- TiAu₅As (No. 123): PET-OMat-S (machine-learned potential) single-crystal elastic constant C44 24.03 GPa, ν_VRH 0.410, longitudinal wave velocity of the polycrystalline aggregate 3.122 km/s, polycrystalline shear wave velocity 1.218 km/s, θ_D from the mean sound velocity 153.8 K
- Mg₃SnSeTe₃ (No. 160): MACE-MPA-0 (machine-learned potential) (remark: without LO-TO splitting) highest phonon wavenumber at q = 0 (without LO–TO splitting) 235 cm-1
- Ti3Mo2Cu (P-3m1), on the lattice of Ti3Ni2Cu: MVS density of states within about 0.2 eV of the Fermi energy 0.747 states/eV per atom
- Hg₃Zn₂CdSe₃Te₃ (No. 8): PET-MAD-S 1.6 (machine-learned potential) mean atomic volume 30 Å³ per atom
- tin disulfide (SnS₂), 2D slab: SevenNet-0 (machine-learned potential) (remark: without LO-TO splitting) highest phonon wavenumber at q = 0 (without LO–TO splitting) 274 cm-1
- calcium ferrite-type NaTi₂O₄: AM05 density of states within about 0.4 eV of the Fermi energy 0.533 states/eV per atom, spin polarization around the Fermi energy 40.18 %, maximum site-projected spin moment 0.445 μB
- Tl₂CaMn₂Te₄ (No. 12): PBEsol+DMFT maximum dynamically screened moment of a d shell in the paramagnetic state 4.759 μB, maximum instantaneous local moment of a d shell 4.785 μB
- Ba₂IrRhSb₂F₂ (No. 115): PET-MAD-S 1.6 (machine-learned potential) bulk modulus 56 GPa
- Hf2RuAl3 (P63/mmc), +1.2% uniaxial strain along [11-20]: PET-OMat-S (machine-learned potential) E(ε) − E(0) 1.449 meV per atom, uniaxial stress σ (positive in tension) 2.239 GPa
- Cu₂LaYS₄ (No. 119): PET-MAD-S 1.6 (machine-learned potential) frequency of the lowest Γ-point optical mode (negative values denote imaginary frequencies) -124.2 cm-1
- C₇H₁₀O₅ (No. 1), under an applied pressure of 4 GPa: HSE06+D3(BJ) theoretical direct band gap 6.598 eV
- Sr₃NiN₃ (No. 63): N12 density of states within about 0.4 eV of the Fermi energy 0.610 states/eV per atom, maximum site-projected spin moment 0.353 μB